Calculated properties

hydroxylated α-Al2O3(0001), with 15.3 bridging OH per nm², band of the Hf-O stretch of O bonded to two Al and Hf (mixed with the Al-O stretch of O bonded to two Al and Hf; one mode per cell) at the reacting site before the step O-HfCl3* + H2O → O-HfCl2(OH)* + HCl (earlier: HfCl4 binds at O-H and loses Cl as HCl), 1.4 nm² cell; r2SCAN+rVV10 (remark: such values missed their lab check in r2SCAN+rVV10); harmonic frequency ω 761 cm^-1; harmonic frequency with H replaced by D 756 cm^-1
cubic Y2O3 in #206, O_i, spin state with total moment 1 μB for defect charge -1 and 0 μB for defect charge -2; HSE06 (remark: one charge is never the lowest (negative U); the host also self-traps holes; from an extrapolated curve; such barriers missed their lab check, and real ones can be far lower); classical hole capture barrier at charge -2 from the configuration coordinate diagram 0.06 eV